Simulation summary

When Cl on the Al sublattice at the Σ5 (210)[001] symmetric tilt GB of Cu3Au-type Al3Sc (one solute atom per 1.12 nm²) is calculated with r²SCAN (remark: not checked against measurements), the solute binding energy at the most stable site relative to a substitutional site in bulk Al3Sc, negative if bound is -1.52 eV.